Calculated properties

compound; system; method; zero-point vibrational contribution to the energy of reaction to the separated products [eV]
otherwise hydrogen-covered germanium (110) surface; reaction F* + H* → HF(g) (recombinative desorption) at two top atoms that face each other across a trough (Ge-F and Ge-H), 1.36 nm² slab cell; r2SCAN+rVV10; -0.01